With DFT (r2SCAN), we obtain for monoclinic β-Ga2O3 (C2/m) with 1.11% of the O atoms replaced by H (6.3×10²⁰ cm⁻³) (periodic array of neutral dopants, site beside 3 Ga (1 of them tetrahedral), at the undoped r2SCAN lattice, site symmetry m, no spin-orbit coupling) (remark: not checked against measurements) a theoretical undoped host band gap of 2.964 eV. With optB86b-vdW on r2SCAN geometries, we obtain for dissolved Ag in TiSi2 (Fddd) (rich limits set by the pure elements or spontaneous vacancies, ignoring other compounds) (remark: the same calculation in r2SCAN missed its lab check) an activation energy for Si-vacancy-mediated diffusion at equilibrium under Ti-rich conditions, referenced to the most stable site of 2.12 eV and an activation energy for Si-vacancy-mediated diffusion at equilibrium under Si-rich conditions, referenced to the most stable site of 3.42 eV. Calculations on the gas-phase bond fission of InCl(NH2) yielding In(NH2) + Cl with PBE0-D3(BJ)//ωB97X-D3(BJ) (remark: not checked against measurements) yield a bond dissociation energy D_0 of 2.34 eV. Calculations on the gas-phase reaction SiI3OC(CH3)(CHC(CH3)(O)) → SiIOC(CH3)(CHC(CH3)(O)) + I2 with rev-vdW-DF2//PBE0-D3(BJ) (remark: not checked against measurements) yield an enthalpy change for the reaction at 298 K of 162.5 kJ/mol. With LAK on r2SCAN geometries, we obtain for a Zn atom (bonded to 4 O and 1 H; to 5 O without the defect; 1.62 Å from the defect) at an O vacancy holding one H (charge -1; as H on metal; the missing O was bonded to 1 Ga and 2 Zn; nearest metals Zn at 1.6 Å, Zn at 1.9 Å, Ga at 2.0 Å, Zn at 2.9 Å and Ga at 3.3 Å) in a-InGaZnO (In:Ga:Zn = 1:1:2) (remark: such values missed their lab check; a learned potential made the glass; it may ionize in a larger cell; metals trap two of the electrons, and in HSE06 such forms are almost never as stable as charge +1) a ⁶⁷Zn quadrupole coupling C_Q (eQV_zz/h) of 13.8 MHz. Calculations on m-phase HfO2 (P21/c) containing barium at 6.25% and molybdenum at 6.25% of all cations (stress-free, one quasi-random Hf28Ba2Mo2O64 cell) with hybrid DFT (HSE06) yield a mean strain-clamped static permittivity, electronic plus ionic of 22.4, a lowest principal static dielectric constant at constant strain of 17.2, an intermediate principal static dielectric constant (strain-clamped) of 22.7 and a maximum principal static dielectric constant, strain-clamped of 27.5. Calculations on the reaction Ge2H6 → GeH2(GeH3)* + H* on chlorine-passivated Si0.5Ge0.5(100)-(2×1) surface with a single Cl on every dimer atom (1.22 nm² cell, gas at 10 Pa) with transition-state theory on rev-vdW-DF2//r2SCAN+rVV10 (remark: this method missed its lab check on sticking probabilities; a lower, reacted state exists; one random arrangement of the alloy; with estimated vibrations) yield a log10 of the forward rate constant from the adsorbed state (s⁻¹) at 250 °C of -2.7. Calculations on tetragonal P42/nmc Hf0.5Zr0.5O2 with Zn substituting 3.12% of the cation sites and charge-compensating vacancies on 1.56% of the O sites (clamped to the polar phase's (001) plane at 0% biaxial strain, in its own lowest orientation, one quasi-random Zr16Hf15ZnO63 cell) with r2SCAN+rVV10 (remark: not checked against measurements) yield a smallest pseudocubic lattice constant of 5.038 Å, a middle pseudocubic lattice parameter of 5.070 Å and a largest of the three pseudocubic cell lengths of 5.243 Å. Calculations on Rh incorporated on the Zr sublattice in monoclinic ZrO2 (net spin 0 μB at charge -1 and 1 μB at charge -2) with DFT (r2SCAN) (remark: one charge is never the lowest (negative U)) yield a mass-weighted displacement ΔQ between charge states -1 and -2 of 3.00 amu^½ Å and a maximum ionic displacement between the -1 and -2 charge states of 0.41 Å. With r2SCAN+rVV10, we obtain for the reaction Si-C + HCl → Si-Cl + H-C of one molecule with one Si-C bond in bridged organosilica glass (SiCOH) with 25% CH2 and 75% O bridges (simulated as Si32C16O48H32) (at one 1.85 Å bond picked as typical, with the attacked Si bonded to 2 O and 2 C, and the leaving C to 2 H and 2 Si at angles of 110°, 110° and 111° to the bond) (remark: not checked against measurements; the glass is a bond-switching model) an energy of the molecular precursor state relative to the gas-phase molecule plus the empty glass of -0.52 eV. With r2SCAN+rVV10, we obtain for CF2 adsorbed on TiN(111), with a full layer of O in the places of the next N (coverage 1.08 per nm², intact) (remark: an idealized termination) a min. d(C–Ti), adsorbate C to surface Ti of 2.10 Å, a min. d(C–O), adsorbate C to surface O of 1.42 Å and a largest adsorption-induced change in C-F bond length of 0.027 Å. With r2SCAN+rVV10//rev-vdW-DF2, we obtain for the reaction Al(N(CH3)2)(CH3)2* → Al(N(CH3)2)(CH3)* + CH3* on Al-terminated γ-TiAl(110) (remark: this method puts whole depositions too far uphill; the slab's lower magnetic state isn't used) a reaction energy with each species adsorbed separately of 0.02 eV.